rev-vdW-DF2 predicts that substitutional I on the Br site (IBr) (site 1 of 3) in C₆NH₆Br₃ (space group P2₁/m) (1-in-6 replacement) has a ΔE_sub of 0.28 eV.
r2SCAN gives the (001) intermetallic La₂Pd₂Au₃ surface (space group C2/m) (thickness t = 13.4 Å) a WF of 4.40 eV.
HSEsol gives the (10-10) intermetallic Y₂RuFe₃ surface (space group P6₃/mmc) (thickness t = 13.1 Å) (remark: doubtful) a WF of 2.85 eV.
mBEEF predicts that a (11-20)-oriented surface of potassium hexafluoroiridate(V) (KIrF₆) (space group R-3m) (thickness t = 15.2 Å) has a highest spin magnetic moment among all atomic sites of 1.325 μB.
HISS predicts that the (10-10) intermetallic Zr₃PtNi₂Zn₃ surface (space group P-62m) (thickness t = 12.0 Å) has a calculated energy gap of 0.00 eV.
r2SCAN predicts that a neutral H vacancy (3-fold site) in CsPH (space group P1) (36-atom cell, from the pure elements) has an energy of formation of 0.60 eV.
HSE06 gives the (100) surface of Ge (space group P43212) (11.9 Å film, hydrogen-capped) an electron affinity χ of 3.58 eV.
HSE06 gives a (110)-oriented film of intermetallic Sr₂MgZn (about 14 Å thick, orientation given in the ordered crystal's axes, with cadmium in place of the outermost zinc) a calculated energy gap of 0.00 eV.
AM05 gives a neutral Y-on-Ag antisite in YAgAl (space group P-6m2) (36-atom cell) a DOS near E_F (about ±0.4 eV) of 0.653 states/eV per atom.
rev-vdW-DF2 predicts that intermetallic Mg₃Pd₂In (space group P4/mmm) has a calculated energy gap of 0.00 eV.
SOGGA predicts that Mo3WSb6 (space group Cm) has a volume of 20.4 Å3/atom.
PET-OMat-S+D3(BJ) (machine-learned potential) predicts that HgIn₂PbI₃Cl (space group Cm) has a VRH shear modulus G of 7.56 GPa, a Young's modulus (Voigt–Reuss–Hill average) of 19.92 GPa, a highest phonon frequency at q = 0 for the cell used in the calculation of 148.3 1/cm, a ΔE_mix vs. C2/m HgIn₂PbCl₄ and C2/m HgIn₂PbI₄ of -3.320 meV per atom, a polycrystalline Poisson's ratio ν (Hill average) of 0.318 and a longitudinal wave velocity of the polycrystalline aggregate of 2.125 km/s.
HISS predicts that an ultrathin sheet of TiMo₂S₅Se (space group Cm) (1-layer) has a calculated smallest valence-to-conduction band gap at the same k-point of 0.766 eV.
PET-OMAD-S (machine-learned potential) predicts that the (0001) surface of Sr4Pt2Au (space group R-3m) (8.5 Å film) has a γ_surf of 0.39 J m-2.
PBEsol predicts that the (0001) Ni3Ti-type ZrPd₃ surface (thickness t = 16.1 Å) has a WF of 4.75 eV.
r2SCAN gives substitutional Ru on the Sn site (RuSn) (10-fold site) in intermetallic Pt₂Sn₃ (space group P6₃/mmc) (5.56% Ru substitution) a DOS near E_F (about ±0.4 eV) of 0.389 states/eV per atom.